DFT results

scheelite-type yttrium orthovanadate
functional: r2SCAN
highest zone-center phonon frequency of the computed cell: 846.8 cm^-1

Mo3WO12 in P1
functional: HISS
highest zone-center phonon frequency of the computed cell: 1126 cm^-1
ΔH_mix relative to WO3 (P21/c) and MoO3 (P21/c): 3.684 meV per atom

beryllium acetylide in P4_2/mnm
functional: LDA
highest zone-center phonon frequency of the computed cell: 1976 cm^-1

KAlTe2 in I4/mcm
functional: r2SCAN
highest zone-center phonon frequency of the computed cell: 343.3 cm^-1

Al8C2S7O in Cm
functional: MACE-MPA-0+D3(BJ) (machine-learned potential)
highest zone-center phonon frequency of the computed cell: 725.9 cm^-1

BaCaSb in I4/mmm
functional: PBEsol
highest zone-center phonon frequency of the computed cell: 217.3 cm^-1

CuGe2Sb2As in Cm
functional: PET-OMat-S (machine-learned potential)
highest zone-center phonon frequency of the computed cell: 238.5 cm^-1
ΔH_mix relative to CuGe2As3 (Imm2) and CuGe2Sb3 (Imm2): -2.569 meV per atom

BaSrZr2O6 in R3
functional: r2SCAN
highest zone-center phonon frequency of the computed cell: 660.6 cm^-1
ΔH_mix relative to SrZrO3 (R-3) and BaZrO3 (R-3): 0.668 meV per atom

rock salt vanadium nitride in Fm-3m
functional: PET-OMat-S (machine-learned potential)
highest zone-center phonon frequency of the computed cell: 536.3 cm^-1

CsK2I3 in P-3m1
functional: r2SCAN
highest zone-center phonon frequency of the computed cell: 124.2 cm^-1

Ga2Te2S3 in C2/m
functional: SevenNet-0+D3(BJ) (machine-learned potential)
highest zone-center phonon frequency of the computed cell: 323.4 cm^-1

HgPb3S4 in P-43m
functional: PET-OMAD-S (machine-learned potential)
highest zone-center phonon frequency of the computed cell: 256.6 cm^-1

Hf3In in Fmmm
functional: PBEsol
highest zone-center phonon frequency of the computed cell: 167.1 cm^-1

K4Ca2Cd2BiSb3 in Fmm2
functional: r2SCAN
highest zone-center phonon frequency of the computed cell: 207.4 cm^-1
ΔH_mix relative to K2CaCdSb2 (P-4m2) and K2CaCdBi2 (P-4m2): 0.823 meV per atom

TlCdInI5Br in P1
functional: HSE06
highest zone-center phonon frequency of the computed cell: 150.8 cm^-1
ΔH_mix relative to TlCdInBr6 (P312) and TlCdInI6 (P312): 1.061 meV per atom

SbGaS3 in R3c
functional: PET-OMat-S (machine-learned potential)
highest zone-center phonon frequency of the computed cell: 314.1 cm^-1